Computed values

SnCd2SiAs4 (I-4)
functional: SOGGA
shear modulus (VRH average): 27.09 GPa
Hill Young's modulus EH: 71.05 GPa
max. Γ phonon freq. (computed cell): 375.2 cm^-1
E_mix (ref. CdSiAs2 and CdSnAs2, both I-42d): 2.599 meV/atom
Poisson's ratio from the Hill-averaged bulk and shear moduli: 0.311
isotropic aggregate VP: 4.255 km s⁻¹

Al2CuLiSe4 (I-42m)
functional: PET-OMat-S (machine-learned potential)
shear modulus (VRH average): 23.88 GPa
Hill Young's modulus EH: 62.03 GPa
single-crystal elastic constant C11: 72.48 GPa
single-crystal elastic constant C12: 45.10 GPa
single-crystal elastic constant C13: 38.79 GPa
single-crystal elastic constant C33: 72.90 GPa